## monoclinic K$_{12}$Zn$_{6}$OTe$_{11}$ (Cm, monoclinic)
r2SCAN+rVV10 results
formation energy: -1.05 eV/atom

## trigonal EuTa$_{7}$O$_{19}$ (P321, trigonal)
DFT (r2SCAN) results
formation energy: -3.14 eV/atom

## hexagonal Ca$_{3}$MnN$_{3}$ (P6$_{3}$/m, hexagonal)
hybrid DFT (HSE06) results
formation energy: -0.73 eV/atom

## rhombohedral BaTi$_{6}$O$_{12}$ (R-3, rhombohedral)
DFT (r2SCAN) results
formation energy: -3.31 eV/atom

## triclinic AsTe$_{3}$ (P1, triclinic)
r2SCAN+rVV10 results
formation energy: 0.04 eV/atom

## hexagonal Mo$_{3}$N$_{4}$ (P6$_{3}$/mmc, hexagonal), without spin polarization
r2SCAN+rVV10 results
formation energy: -0.49 eV/atom

## rhombohedral Y$_{6}$ZrTe$_{7}$ (R-3, rhombohedral)
r2SCAN+rVV10 results
formation energy: -1.41 eV/atom

## tetragonal Cu$_{5}$Hg$_{2}$BeGe$_{2}$Te$_{10}$ (I-42m, tetragonal)
DFT (r2SCAN) results
formation energy: -0.15 eV/atom

## tetragonal IrIn$_{3}$ (I-4, tetragonal)
DFT (r2SCAN) results
formation energy: -0.17 eV/atom

## tetragonal Sc$_{2}$Hf$_{2}$ZrN$_{5}$ (I4/mmm, tetragonal)
DFT (r2SCAN) results
formation energy: -2.06 eV/atom

## Y2Hf3N6 (C2/m)
DFT (r2SCAN) results
formation energy: -1.82 eV/atom

## rhombohedral CaAl$_{2}$ThO$_{6}$ (R32, rhombohedral)
DFT (r2SCAN) results
formation energy: -3.57 eV/atom

## triclinic Gd$_{15}$CuSi$_{8}$O$_{40}$ (P1, triclinic)
DFT (r2SCAN) results
formation energy: -3.42 eV/atom

## cubic Mo$_{3}$Ni$_{20}$B$_{6}$ (Fm-3m, cubic)
DFT (r2SCAN) results
formation energy: -0.23 eV/atom

## monoclinic Hg$_{2}$Al$_{2}$S$_{5}$ (C2, monoclinic)
DFT (r2SCAN) results
formation energy: -0.81 eV/atom

## Cs8Pb7SnO12 (Pm)
hybrid DFT (HSE06) results
formation energy: -1.22 eV/atom

## monoclinic Tl$_{2}$Ge$_{6}$S$_{7}$ (Cm, monoclinic)
vdW-DF3-opt2 results
formation energy: -0.31 eV/atom

## tetragonal Ta$_{31}$Sb$_{4}$Se$_{5}$ (P4, tetragonal)
DFT (r2SCAN) results
formation energy: -0.20 eV/atom

## tetragonal Pa$_{4}$SeS (P4/nmm, tetragonal)
r2SCAN+D4 results
formation energy: -0.84 eV/atom

## rhombohedral CuAu$_{4}$ (R-3m, rhombohedral)
DFT (r2SCAN) results
formation energy: 0.00 eV/atom

## tetragonal ThP$_{2}$S$_{6}$ (P4$_{2}$/m, tetragonal)
r2SCAN+rVV10 results
formation energy: -0.99 eV/atom

## CsTa2Se4 (Pmmn, No. 59)
DFT (r2SCAN) results
formation energy: -1.15 eV/atom

## KCr21S36 (P-3m1)
DFT (r2SCAN) results
formation energy: -0.92 eV/atom

## orthorhombic Ca$_{2}$BiVO$_{6}$ (Cmc2$_{1}$, orthorhombic)
HSEsol results
formation energy: -2.60 eV/atom